Computed values

With HSE06, we obtain for Ti2Se (P6_3/mmc) (remark: without LO-TO splitting) an ω_max(Γ) of 348 cm^-1.

Calculations on Pb4MgS5 (R-3m) (under 2 GPa) with PBEsol (remark: without LO-TO splitting) yield an ω_max(Γ) of 285 cm^-1.

Calculations on Ti2TaAlC2 (P6_3mc) with PBEsol (remark: without LO-TO splitting) yield an ω_max(Γ) of 674 cm^-1.

With PBEsol, we obtain for AlIn3NP3 (Cm) (+2.4% [100]/[010] shear strain) (remark: without LO-TO splitting) an ω_max(Γ) of 651 cm^-1.

With r²SCAN, we obtain for CsPSSe2 (Immm) (under uniaxial strain of -0.8% in the [100] direction) (remark: without LO-TO splitting) an ω_max(Γ) of 518 cm^-1.

With r²SCAN, we obtain for ZrTiZn (I4mm) (remark: without LO-TO splitting) an ω_max(Γ) of 247 cm^-1.

With r²SCAN, we obtain for SrAuIn2Ge (I4mm) (+1% uniaxial strain along [110]) (remark: without LO-TO splitting) an ω_max(Γ) of 198 cm^-1.

With HISS, we obtain for MgCdSi2P4 (I-4) (under biaxial strain of -2.4% in the (001) plane) (remark: without LO-TO splitting) an ω_max(Γ) of 517 cm^-1.

With r²SCAN, we obtain for RbKLiTiOF5 (Imm2) (remark: without LO-TO splitting) an ω_max(Γ) of 879 cm^-1.

With rVV10, we obtain for TiVS2Te2 (P-6m2) (same cell size and shape as TiMoS2Te2) (remark: without LO-TO splitting) an ω_max(Γ) of 345 cm^-1.

With r²SCAN, we obtain for LaCr2Si2C (P4/mmm) (uniaxial strain ∥ [001]: +1%, transverse dimensions constant) (remark: without LO-TO splitting) an ω_max(Γ) of 501 cm^-1.

Calculations on SiF4 (I-43m) (under 2 GPa) with LDA (remark: without LO-TO splitting) yield an ω_max(Γ) of 973 cm^-1.

With HSE06+D3(BJ), we obtain for ZrSnTe4 (P2/m) (remark: without LO-TO splitting) an ω_max(Γ) of 219 cm^-1.

Calculations on Lu2NiZnSi2 (Pmm2) with PBEsol (remark: doubtful: it relaxed to a cell whose proportions differ from the given one's by over 8%; without LO-TO splitting) yield an ω_max(Γ) of 371 cm^-1.

Calculations on Be2Mg2OTe3 (P-4m2) with HSE06 (remark: without LO-TO splitting) yield an ω_max(Γ) of 552 cm^-1.

With PET-MAD-S 1.6 (machine-learned potential), we obtain for SrGaSi (I4_1md) (remark: without LO-TO splitting) an ω_max(Γ) of 342 cm^-1.